Computed values

- Mn3F8 (P-1): r2SCAN+U fit to orders, mean field mean-field Curie temperature from energy mapping 189 K